Computed values

Within r2SCAN+U+rVV10, ZnCo2Cl6 in C2/c, no. 15 is found to have a formation energy per atom of -1.09 eV/atom. Within r2SCAN meta-GGA, Bi2PdO4 in I4cm is found to have a formation energy per atom of -1.02 eV/atom. Within r2SCAN meta-GGA, Ni3Ga in P63/mmc, no. 194 is found to have a formation energy per atom of -0.26 eV/atom. Rb2Ce2NpS6 in C2/m was studied in r2SCAN+rVV10, where its formation energy per atom equals -2.04 eV/atom. Within r2SCAN meta-GGA, Tm2ReC2 in Pnma, no. 62 is found to have a formation energy per atom of -0.62 eV/atom. Within r2SCAN+rVV10, Cs3Pb2NpSe6 in C2/m, no. 12 is found to have a formation energy per atom of -1.22 eV/atom. Within r2SCAN meta-GGA, Ba3Pa2As2O5 in I4/mmm is found to have a formation energy per atom of -2.85 eV/atom. NaAg2TcCl8 in P2/m was studied in r2SCAN+rVV10, where its formation energy per atom equals -1.05 eV/atom. YRh2Zn10 in Fmmm, no. 69 was studied in r2SCAN meta-GGA, where its formation energy per atom equals -0.30 eV/atom. Within r2SCAN meta-GGA, Li4GeSe4 in Cmcm, no. 63 is found to have a formation energy per atom of -1.06 eV/atom. Nb3PtN in Cmcm was studied in r2SCAN meta-GGA, where its formation energy per atom equals -0.84 eV/atom. La8Mg2Ag in C2/m, no. 12 was studied in r2SCAN meta-GGA, where its formation energy per atom equals -0.06 eV/atom. CdCr2Se3S in Imm2, no. 44 was studied in r2SCAN meta-GGA, where its formation energy per atom equals -0.88 eV/atom. Within r2SCAN meta-GGA, SrLaPd4Ge4 in P4/mmm is found to have a formation energy per atom of -0.80 eV/atom. Within r2SCAN+rVV10, C2H10Co2F4N2O6P2 in C2/c, no. 15 is found to have a formation energy per atom of -1.34 eV/atom. Within r2SCAN meta-GGA, NdPm2SmN4 in P2/m, no. 10 is found to have a formation energy per atom of -1.67 eV/atom.